DFT results

With r2SCAN, we obtain for Hf on Ga's site in zinc-blende GaAs (F-43m) (neutral, 1 unpaired electron) (remark: the force constants are rough; sensitive to a small gap between the defect's levels) a stretching force constant between hafnium and each of its 4 nearest arsenic atoms of 8.5 eV/Å².